DFT results

1. amorphous In-Zn-O with In:Zn = 1:2, Zn atom (bonded to 4 O at 1.92 to 2.05 Å) (the higher in coupling of 2 such), defect-free, quenched sample 5: LAK on r²SCAN geometries (remark: such values missed their lab check; a learned potential made the glass) QCC C_Q for Zn-67 42.7 MHz